Simulation summary

Task: estimate the dielectric-dependent r2SCAN hybrid on r2SCAN geometries result for V_Si at an undissociated perfect screw dislocation in Si (Fd-3m) (Burgers vector 1/2⟨110⟩, line along ⟨110⟩, core structure: glide set, reconstructed with a double period, one defect per 15.4 Å of line) (remark: the same calculation in r2SCAN missed its lab check; the clean core has a lower form).
Answer: dislocation binding energy of the defect with charge 0, positive if attractive 2.57 eV

Q: What does HSE06 on r2SCAN geometries give for Be on Ga's site at the Ga core of the 30° Shockley partial in GaAs (F-43m) (Burgers vector 1/6⟨112⟩, line along ⟨110⟩, glide plane (111), core structure: glide set, with its core atoms paired along the line, one defect per 16.0 Å of line) (remark: the same calculation in r2SCAN missed its lab check in Si; includes the potential of a charged line, which depends on the cell)?
A: The E_b to the dislocation (E_b > 0 attractive), E_F − E_VBM = 0.42 eV is 0.72 eV and the E_b to the dislocation (E_b > 0 attractive), E_F − E_VBM = 1.27 eV is -0.10 eV.

Q: What does HSE06 on r2SCAN geometries give for the Si vacancy at the Si core of the basal 90° Shockley partial in SiC (P63mc) (4H polytype, Burgers vector 1/3⟨1-100⟩, line along ⟨11-20⟩, glide plane (0001), core structure: glide set, with the double-period reconstruction, one defect per 12.3 Å of line) (remark: the same calculation in r2SCAN missed its lab check in Si; a neighbour fills the vacancy at the core or in the bulk)?
A: The E_b to the dislocation (E_b > 0 attractive), E_F − E_VBM = 0.6 eV is 3.18 eV and the E_b to the dislocation (E_b > 0 attractive), E_F − E_VBM = 2.91 eV is 3.49 eV.

Q: What does dielectric-dependent r2SCAN hybrid on r2SCAN geometries give for substitutional Sn on the Ge site at the 90° Shockley partial dislocation in Ge (Fd-3m) (Burgers vector 1/6⟨112⟩, line along ⟨110⟩, glide plane (111), core structure: glide set, with the single-period reconstruction, one defect per 16.1 Å of line) (remark: the same calculation in r2SCAN missed its lab check in Si; an electronic state is unsure)?
A: The dislocation binding energy of the defect with charge 0, positive if attractive is 0.36 eV.